With r2SCAN+D4, we obtain for ZnSeSC2O6F6 (R3) (remark: doubtful: it includes the strain energy of another functional's geometry) an energy relative to the composition-weighted average of ZnS2C2O6F6 and ZnSe2C2O6F6 in their R-3 forms of 1.527 meV per atom.